{"compound": "Cr2 Hf1 N4 Ti1", "space_group": "#10", "system": "+3.6% shear, axes [100] and [010]", "method": "WC", "magnetic moment [μ_B/atom]": 0.51}
{"compound": "Re1 Sn1 Te6 Ti1", "space_group": "#8", "method": "PBE", "ρ [g/cm^3]": 6.693, "⟨d_NN⟩ [angstrom]": 2.773, "b lattice parameter [angstrom]": 3.671, "lattice parameter β (conventional cell) [degrees]": 113.2, "mean Re-site bond distance (CN = 6) [angstrom]": 2.742}